formula  symmetry  system  theory  remark  top zone-centre optical mode [cm⁻¹]
monoclinic Ni3Fe2Mn  P2/m  -  MEAM (force field)  without LO-TO splitting  274
rhombohedral Sn2STe  R-3m  on the lattice of Pb2STe  r²SCAN  without LO-TO splitting  193
tetragonal AgGdO  P4/nmm  -  r²SCAN  without LO-TO splitting  517
orthorhombic SnCa3Se4  Cmmm  -  PET-OMAD-S (machine-learned potential)  without LO-TO splitting  230
rhombohedral AuPt3Ca2  R-3m  -  PET-OMat-S (machine-learned potential)  without LO-TO splitting  204
BaSrTe2  R-3m  +3% uniaxial strain along [11-20]  HSE  without LO-TO splitting  130
β-Ni4Mo  -  -  GGA-PBEsol  without LO-TO splitting  264
trigonal Ni2ZrP2  P-3m1  -  PET-OMAD-S (machine-learned potential)  without LO-TO splitting  393
tetragonal yttrium dicarbide  I4/mmm  -  HSE  without LO-TO splitting  1720
orthorhombic Ga2InCo4Mn  Pmmm  -  SevenNet-l3i5 (machine-learned potential)  doubtful: it relaxed to a cell whose proportions differ from the given one's by over 8%; without LO-TO splitting  279
tetragonal Pt2PdFe  P4/mmm  +1.5% uniaxial strain along [110], other dimensions held  GGA-PBEsol  without LO-TO splitting  214
cubic ZnAgAuHf  F-43m  -  WC  without LO-TO splitting  152
orthorhombic RhLiF4  Cmmm  -  DFT-LDA  without LO-TO splitting  594
hexagonal AuYSi  P63mc  -  MACE-MPA-0 (machine-learned potential)  without LO-TO splitting  274
hexagonal PdIrV  P63/mmc  -  GGA-PBEsol  without LO-TO splitting  274
tetragonal LuSbSe  I4/mmm  -  SevenNet-0 (machine-learned potential)  without LO-TO splitting  158